{"formula": "trigonal Ni2Al3", "sg": "P-3m1", "case": "Mn diffusion by exchange with a vacancy, replacing aluminum, with an aluminum-site vacancy as its partner", "xc": "RPBE on r2SCAN geometries", "remark": "not checked against measurements", "solute-vacancy binding energy (positive if they attract) [eV]": 0.03}
{"formula": "VN", "sg": "P-6m2", "case": "Au migration by the vacancy mechanism, on V's site, paired with a vacancy of V", "xc": "PBEsol on r2SCAN geometries", "remark": "not checked against measurements; a structure wasn't relaxed in its final electronic state", "solute-vacancy binding energy (positive if they attract) [eV]": 0.80}
{"formula": "hexagonal tungsten monocarbide", "sg": "P-6m2", "case": "Ge diffusion by exchange with a vacancy, replacing carbon, with a carbon-site vacancy as its partner", "xc": "optB86b-vdW on r2SCAN geometries", "remark": "not checked against measurements", "solute-vacancy binding energy (positive if they attract) [eV]": 0.22}
{"formula": "hexagonal Ti2AlN", "sg": "P63/mmc", "case": "vanadium diffusion by exchange with a vacancy, replacing aluminum, with an aluminum-site vacancy as its partner", "xc": "r²SCAN", "remark": "not checked against measurements", "solute-vacancy binding energy (positive if they attract) [eV]": 0.03}
{"formula": "cubic RuTi", "sg": "Pm-3m", "case": "Ag diffusion by exchange with a vacancy, replacing titanium, with a titanium-site vacancy as its partner", "xc": "RPBE on r2SCAN geometries", "remark": "not checked against measurements; may not be converged with the cell's size", "solute-vacancy binding energy (positive if they attract) [eV]": -0.34}
{"formula": "TiSi", "sg": "Pnma", "case": "Ta migration by the vacancy mechanism, on Ti's site, paired with a vacancy of Ti, axes b < c < a", "xc": "RPBE on r2SCAN geometries", "remark": "not checked against measurements", "solute-vacancy binding energy (positive if they attract) [eV]": 0.11}
{"formula": "cubic OsAl", "sg": "Pm-3m", "case": "Be diffusion by exchange with a vacancy, replacing osmium, with an osmium-site vacancy as its partner", "xc": "PBEsol on r2SCAN geometries", "remark": "not checked against measurements", "solute-vacancy binding energy (positive if they attract) [eV]": 0.30}
{"formula": "cubic trimolybdenum silicide", "sg": "Pm-3n", "case": "Cr diffusion by exchange with a vacancy, replacing molybdenum, with a molybdenum-site vacancy as its partner", "xc": "PBEsol on r2SCAN geometries", "remark": "not checked against measurements", "solute-vacancy binding energy (positive if they attract) [eV]": 0.02}
{"formula": "cubic ruthenium monosilicide", "sg": "Pm-3m", "case": "Cu diffusion by exchange with a vacancy, replacing silicon, with a silicon-site vacancy as its partner", "xc": "PBEsol on r2SCAN geometries", "remark": "not checked against measurements; may not be converged with the cell's size", "solute-vacancy binding energy (positive if they attract) [eV]": -0.28}
{"formula": "hexagonal niobium diboride", "sg": "P6/mmm", "case": "Si diffusion by exchange with a vacancy, replacing niobium, with a niobium-site vacancy as its partner", "xc": "r²SCAN", "remark": "not checked against measurements; the ideal crystal is unstable in this method; a structure wasn't relaxed in its final electronic state", "solute-vacancy binding energy (positive if they attract) [eV]": 0.62}
{"formula": "hexagonal tantalum disilicide", "sg": "P6222", "case": "vanadium diffusion by exchange with a vacancy, replacing tantalum, with a tantalum-site vacancy as its partner", "xc": "r²SCAN", "remark": "not checked against measurements", "solute-vacancy binding energy (positive if they attract) [eV]": 0.08}
{"formula": "cubic rhodium aluminide", "sg": "Pm-3m", "case": "Ti diffusion by exchange with a vacancy, replacing rhodium, with a rhodium-site vacancy as its partner", "xc": "RPBE on r2SCAN geometries", "remark": "not checked against measurements", "solute-vacancy binding energy (positive if they attract) [eV]": 0.15}
{"formula": "cubic hafnium(IV) carbide", "sg": "Fm-3m", "case": "Ir diffusion by exchange with a vacancy, replacing hafnium, with a hafnium-site vacancy as its partner", "xc": "r²SCAN", "remark": "not checked against measurements", "solute-vacancy binding energy (positive if they attract) [eV]": 1.32}
{"formula": "tetragonal Ti2CN", "sg": "I41/amd", "case": "Ga diffusion by exchange with a vacancy, atomically ordered alloy, impurity substituting for titanium and paired with a vacant titanium site", "xc": "optB86b-vdW on r2SCAN geometries", "remark": "not checked against measurements", "solute-vacancy binding energy (positive if they attract) [eV]": 0.07}
{"formula": "trigonal tungsten hemicarbide", "sg": "P-31m", "case": "Ca diffusion by exchange with a vacancy, replacing tungsten, with a tungsten-site vacancy as its partner", "xc": "PBEsol on r2SCAN geometries", "remark": "not checked against measurements", "solute-vacancy binding energy (positive if they attract) [eV]": 0.54}
{"formula": "cubic ScAl", "sg": "Pm-3m", "case": "K diffusion by exchange with a vacancy, replacing scandium, with a scandium-site vacancy as its partner", "xc": "r²SCAN", "remark": "not checked against measurements; may not be converged with the cell's size", "solute-vacancy binding energy (positive if they attract) [eV]": 0.22}
{"formula": "Mo3Al", "sg": "Pm-3n", "case": "Os migration by the vacancy mechanism, on Mo's site, paired with a vacancy of Mo", "xc": "PBEsol on r2SCAN geometries", "remark": "not checked against measurements", "solute-vacancy binding energy (positive if they attract) [eV]": 0.34}
{"formula": "hexagonal tantalum(III) nitride", "sg": "P-62m", "case": "Sc diffusion by exchange with a vacancy, replacing tantalum, with a tantalum-site vacancy as its partner", "xc": "PBEsol on r2SCAN geometries", "remark": "not checked against measurements; may not be converged with the cell's size", "solute-vacancy binding energy (positive if they attract) [eV]": -0.34}
{"formula": "HfN", "sg": "Fm-3m", "case": "Fe migration by the vacancy mechanism, on N's site, paired with a vacancy of N", "xc": "r²SCAN", "remark": "not checked against measurements", "solute-vacancy binding energy (positive if they attract) [eV]": 0.03}
{"formula": "cubic IrAl", "sg": "Pm-3m", "case": "Hf diffusion by exchange with a vacancy, starting from an Hf_Ir–V_Ir pair, whose minimum-energy arrangement puts Hf on the Al sublattice", "xc": "RPBE on r2SCAN geometries", "remark": "not checked against measurements; may not be converged with the cell's size; the host rearranges differently round the pair and the lone vacancy", "solute-vacancy binding energy (positive if they attract) [eV]": 0.41}
{"formula": "RhSi", "sg": "Pnma", "case": "Ir migration by the vacancy mechanism, on Rh's site, paired with a vacancy of Rh, axes b < a < c", "xc": "r²SCAN", "remark": "not checked against measurements", "solute-vacancy binding energy (positive if they attract) [eV]": 0.16}
{"formula": "hexagonal titanium diboride", "sg": "P6/mmm", "case": "Fe diffusion by exchange with a vacancy, replacing titanium, with a titanium-site vacancy as its partner", "xc": "PBEsol on r2SCAN geometries", "remark": "not checked against measurements; may not be converged with the cell's size", "solute-vacancy binding energy (positive if they attract) [eV]": 0.12}
{"formula": "hexagonal titanium carbosilicide", "sg": "P63/mmc", "case": "K diffusion by exchange with a vacancy, replacing silicon, with a silicon-site vacancy as its partner", "xc": "r²SCAN", "remark": "not checked against measurements", "solute-vacancy binding energy (positive if they attract) [eV]": -0.07}
{"formula": "hexagonal pentatitanium trisilicide", "sg": "P63/mcm", "case": "Mg diffusion by exchange with a vacancy, replacing titanium, with a titanium-site vacancy as its partner", "xc": "PBEsol on r2SCAN geometries", "remark": "not checked against measurements; a structure wasn't relaxed in its final electronic state", "solute-vacancy binding energy (positive if they attract) [eV]": 0.19}